Cu2InAlSe2S2 in P1; TASK; average electron effective mass: 0.22 m0